{"compound": "Ag10Au2AlSn3", "space_group": "P4mm", "system": "middle pair", "method": "CHGNet 0.3.0 (machine-learned potential)", "interaction energy of the pair (negative for attraction) [eV]": 0.154}
{"compound": "ordered Ge0.75Si0.25", "space_group": "Pmc21, #26", "system": "(010)-oriented surface, 20.6 Å film, hydrogen-capped", "method": "HSE12", "calculated smallest direct gap [eV]": 1.410}
{"compound": "ordered ZrSe1.5Te0.5", "space_group": "Cm, #8", "system": "2D sheet, 1 layer", "method": "rVV10", "cleavage energy [J/m2]": 0.39}
{"compound": "Cu2PdSe4", "space_group": "Imma, #74", "system": "neutral palladium vacancy (VPd), 28-atom cell, from the pure elements", "method": "HSE06 hybrid DFT", "remark": "doubtful: it includes the strain energy of another functional's geometry", "formation energy [eV]": 1.50}
{"compound": "Al5NP3As", "space_group": "Imm2, #44", "system": "(010)-oriented surface, 7.5 Å film", "method": "PET-OMat-S (machine-learned potential)", "surface energy [J/m2]": 0.77}
{"compound": "tetragonal YC2", "space_group": "I4/mmm, #139", "system": "sodium replacing yttrium (NaY), 1 in 8", "method": "DFT (PBEsol)", "substitution energy [eV]": 3.09}
{"compound": "CoNa3O2", "space_group": "P42/mnm, #136", "system": "(100)-oriented surface, 13.9 Å film", "method": "HSE06 hybrid DFT", "electron affinity [eV]": 1.51}
{"compound": "YCuF6", "space_group": "R-3", "method": "r2SCAN meta-GGA", "largest spin moment on one atom [μB]": 1.266}
{"compound": "InCuAg2S4", "space_group": "I-4, #82", "system": "(100)-oriented surface, 11.2 Å film", "method": "r²SCAN+D3(BJ)-ATM", "work function [eV]": 5.52}
{"compound": "YFeSi", "space_group": "P4/nmm", "system": "neutral Fe vacancy, 24-atom cell, from the pure elements", "method": "DFT (PBEsol)", "formation energy [eV]": 1.53}
{"compound": "ordered Hf0.5Ti0.5MnCu4Ga2", "space_group": "I4/mmm, #139", "method": "PET-OMat-S (machine-learned potential)", "volume [Å³/atom]": 13.8}
{"compound": "Mo2MgCaO8", "space_group": "P422, #89", "method": "HSE06 hybrid DFT", "formation energy [eV/atom]": -2.36}
{"compound": "TaAs2", "space_group": "I4/mmm, #139", "method": "HSE06 hybrid DFT", "remark": "doubtful: it includes the strain energy of another functional's geometry", "formation energy [eV/atom]": -0.33}
{"compound": "PtFe2", "space_group": "Fd-3m, #227", "system": "cobalt replacing platinum (CoPt), 1 in 8", "method": "PBEsol+DMFT", "largest lasting moment of a d shell in the paramagnet [μB]": 2.165, "largest instantaneous moment of a d shell [μB]": 2.553}
{"compound": "HfGeSi2O8", "space_group": "Immm, #71", "system": "neutral silicon on the hafnium site (SiHf), 48-atom cell", "method": "DD-RSH-CAM", "calculated widest gap near the Fermi level [eV]": 6.149, "calculated gap between filled and empty levels [eV]": 6.149}
{"compound": "CuMo", "space_group": "P4/mmm, #123", "system": "(110)-oriented surface, 9.1 Å film", "method": "optB86b-vdW", "work function [eV]": 4.50}
{"compound": "RbZnI3", "space_group": "C2/m", "system": "neutral Rb vacancy, 30-atom cell", "method": "DFT (PBEsol)", "calculated widest gap near the Fermi level [eV]": 3.038, "calculated gap between filled and empty levels [eV]": 0.000}
{"compound": "TiSn2Pt2Se10", "system": "neutral Se vacancy (next to 1 Pt and 2 Sn) in a sheet, 30-atom cell", "method": "r²SCAN+D3(BJ)-ATM", "work function [eV]": 5.18}
{"compound": "HfAg2Cs2Se4", "space_group": "C222, #21", "method": "HSE06 hybrid DFT", "calculated widest gap near the Fermi level [eV]": 2.736, "calculated gap between filled and empty levels [eV]": 2.736}
{"compound": "RuTa5", "space_group": "P4/mmm, #123", "system": "silver replacing ruthenium (AgRu), 1 in 4", "method": "rVV10", "density of states within about 0.4 eV of the Fermi level [states/eV per atom]": 0.850}
{"compound": "GaV4MgC2", "space_group": "P-6m2, #187", "method": "HSE06 hybrid DFT", "density of states within about 0.4 eV of the Fermi level [states/eV per atom]": 0.422}
{"compound": "Ni2ZrGe2", "space_group": "P4/nmm", "system": "(100) surface, 7.6 Å film", "method": "HSE06 hybrid DFT", "density of states within about 0.2 eV of the Fermi level [states/eV per atom]": 0.394}
{"compound": "Mo2WTaP4", "space_group": "P3m1, #156", "system": "(11-20)-oriented surface, 6.4 Å film", "method": "DFT (PBEsol)", "work function [eV]": 4.52}
{"compound": "Fe2Pd8Ag", "space_group": "C2/m", "system": "(100) surface, 19.8 Å film", "method": "DFT (PBEsol)", "net magnetic moment [μB/atom]": 0.81}